DFT results

amorphous HfO2 with 6.7 OH per nm², reaction O-H* + Hf(NMe2)4 → O-Hf(NMe2)3* + HNMe2 (Hf(NMe2)4 = tetrakis(dimethylamido)hafnium) at a full inhibitor layer of (dimethylamino)dimethyl(3,3,3-trifluoropropyl)silane (bound by SiMe2(C2H4CF3)(NMe2) + H* → SiC5H10F3* + C2H7N; 1.7 per nm²), 1.19 nm² cell / optB88-vdW//r2SCAN+rVV10 (remark: not checked against measurements; a surface atom is drawn up, over an unknown barrier; one patch of a glass that a learned potential made) / ΔEr for forming the adsorbed products from the non-interacting reactants -1.02 eV / E(separated products) − E(separated reactants) -0.61 eV
amorphous SiO2 with 4.1 F per nm², (1-ethyl-1,4-cyclohexadiene)(ethylbenzene)ruthenium adsorbed, 1.45 nm² cell, gas at 10 Pa / transition-state theory on ωB97M-V//r2SCAN+rVV10 (remark: not checked against measurements; crowded by its periodic images; one patch of a glass that a learned potential made; the slab has a lower form) / lg θeq for molecular adsorption at 250 °C, with no reactions considered -6.3
bare TiN(100), reaction MoCl5 → MoCl4* + Cl* at a full inhibitor layer of imidazole (bound by imidazole → C3H3N2* + ½ H2; 3.9 per nm²), 1.78 nm² cell / rev-vdW-DF2//r2SCAN+rVV10 (remark: not checked against measurements; other bonds change too) / ΔEr for forming the adsorbed products from the non-interacting reactants -1.85 eV
clean W(110) surface, tris(dimethylamino)silane adsorbed on a full inhibitor layer of aniline (bound by aniline → C6H6N* + ½ H2; 2.7 per nm²), A = 1.48 nm² per cell / transition-state theory on r2SCAN+rVV10 (remark: not checked against measurements; with estimated vibrations) / molecular desorption activation energy from the local Arrhenius slope at 250 °C 0.73 eV / log10 of the pre-exponential factor for molecular desorption in s⁻¹ at 250 °C 18.3 / 150 °C rate constant for desorption as the intact molecule, as log10(k/s⁻¹) 9.6 / 250 °C rate constant for desorption as the intact molecule, as log10(k/s⁻¹) 11.3 / 350 °C rate constant for desorption as the intact molecule, as log10(k/s⁻¹) 12.4
clean Ru(0001) surface, tricarbonyl(trimethylenemethane)ruthenium adsorbed on a full inhibitor layer of acetone (bound by acetone → C3H5O* + ½ H2; 4.4 per nm²), less one molecule per cell,, A = 1.57 nm² per cell / transition-state theory on r2SCAN+rVV10 (remark: not checked against measurements; it binds more strongly between the inhibitors; with estimated vibrations) / molecular desorption activation energy from the local Arrhenius slope at 250 °C 0.57 eV / log10 of the pre-exponential factor for molecular desorption in s⁻¹ at 250 °C 17.6 / 150 °C rate constant for desorption as the intact molecule, as log10(k/s⁻¹) 10.8 / 250 °C rate constant for desorption as the intact molecule, as log10(k/s⁻¹) 12.1 / 350 °C rate constant for desorption as the intact molecule, as log10(k/s⁻¹) 13.0
clean Cu(111) surface, reaction Ru(EtCp)2 → C14H17Ru* + H* (by C-H scission; Ru(EtCp)2 = bis(ethylcyclopentadienyl)ruthenium) at a full inhibitor layer of p-toluidine (bound by toluidine → C7H8N* + ½ H2; 4.0 per nm²), less one molecule per cell,, 1.48 nm² supercell, gas pressure 10 Pa / transition-state theory on r2SCAN+rVV10 (remark: not checked against measurements; an unconfirmed saddle; the inhibitors move aside, over an unknown barrier; with estimated vibrations) / Arrhenius Ea of the reaction from the adsorbed state at 250 °C 1.04 eV / log10(A / s⁻¹) for the reaction from the adsorbed state at 250 °C 13.9 / log10 of the rate constant from the adsorbed state in s⁻¹ at 250 °C 3.9 / common logarithm of the rate coefficient for the reverse process (per second) at 250 °C 5.4 / log10 of the reactive sticking coefficient at 250 °C -7.5